Simulation summary

With SevenNet-0 (machine-learned potential), we obtain for Ti4CN (P2/c) a formation energy per atom of -1.04 eV/atom.
With vdW-DF2, we obtain for hexagonal VCrN2 (P63/mmc, no. 194) (remark: doubtful: it includes the strain energy of another functional's geometry) a formation energy per atom of -0.93 eV/atom.
With TPSS, we obtain for PdNi2Si3 (P4mm) (remark: doubtful: it includes the strain energy of another functional's geometry) a formation energy per atom of -0.46 eV/atom.
Calculations on rhombohedral AgIn (R-3m, no. 166) with r2SCAN+rVV10 (remark: doubtful: it includes the strain energy of another functional's geometry) yield a formation energy per atom of 0.02 eV/atom.
Calculations on hexagonal Mn3Sn (P63/mmc, no. 194) with DFT-LDA (remark: doubtful: it includes the strain energy of another functional's geometry) yield a formation energy per atom of 0.24 eV/atom.
With rev-vdW-DF2, we obtain for GaBAsP (R3m) a formation energy per atom of -0.11 eV/atom.
Calculations on monoclinic MgCd5S6 (Cm, no. 8) with PET-OMat-S (machine-learned potential) yield a formation energy per atom of -0.78 eV/atom.
Calculations on tetragonal V2N (divanadium nitride) (I41/amd, no. 141) with PW91 (remark: doubtful: it includes the strain energy of another functional's geometry) yield a formation energy per atom of -1.01 eV/atom. When V2N (P-31m) is measured, the formation enthalpy is -264.5 kJ/mol (298 K).
Calculations on tetragonal SnPbS2 (P4/mmm, no. 123) with PET-OMAD-S (machine-learned potential) yield a formation energy per atom of -0.50 eV/atom.
With WC, we obtain for monoclinic HfTi2VO8 (P2, no. 3) (remark: doubtful: it includes the strain energy of another functional's geometry) a formation energy per atom of -3.14 eV/atom.
With DFT (PBE), we obtain for YZr2Co13C2 (P6/mmm) a formation energy per atom of -0.14 eV/atom.
Calculations on trigonal Sr3CaNb2O9 (P-3m1, no. 164) with r2SCAN+rVV10 yield a formation energy per atom of -3.24 eV/atom.